DFT results

We ran r²SCAN with HSE06 band edges on the Mo_Mg defect in tetragonal Sr2MgMoO6 (remark: further charges may be stable) and found that its (3+/4+) level relative to the valence band maximum is 2.97 eV, its (3+/4+) level's depth below the conduction band minimum is 0.57 eV, its (+/3+) level relative to the valence band maximum is 3.26 eV and its (+/3+) level's depth below the conduction band minimum is 0.28 eV. We ran DFT-HSE06 on Cl on O's site in MgZnO2 (R-3m) and found that its (0/+) level relative to the valence band maximum is 4.45 eV and its (0/+) level's depth below the conduction band minimum is 0.02 eV.